Calculated properties

## ferroelectric lithium metatantalate, -1.5% uniaxial strain along [0001]
DD-PBE0 results
computed minimum direct band gap: 5.853 eV
measured: unstrained LiTaO3 (R3c): smallest direct gap = 4.9 eV (298 K)

## CdPb3Se4 [Pm-3m]
DFT-PBEsol results
bulk modulus: 56 GPa

## Sc6Sn2O [Fm-3m]
SevenNet-0 (machine-learned potential) results
lowest q = 0 optical phonon frequency ν_opt (minus sign if imaginary): -139.8 cm⁻¹

## Ga5AlP4As2 [P3m1], -1% uniaxial strain along [11-20]
PET-OMat-S (machine-learned potential) results
remark: without LO-TO splitting
top zone-centre optical mode: 430 cm⁻¹